[DFT (PBEsol)] Al₂InN₂P [No. 156], neutral V_P, 24-atom cell: DOS within ~0.4 eV of EF = 0.127 states/eV per atom
[HSE06@PBE] HfSSe [No. 11], free-standing 2D crystal, 3 layers: VBM depth below vacuum = 6.30 eV